Computed values

Ba3CoSb2O9 (P-3m1, No. 164) | r²SCAN+U and PBEsol+U | highest infrared-active longitudinal optical mode frequency: 711 cm^-1
BaSrMnO4 (I4mm, No. 107) | r²SCAN+U and HSE06 | highest infrared-active longitudinal optical mode frequency: 674 cm^-1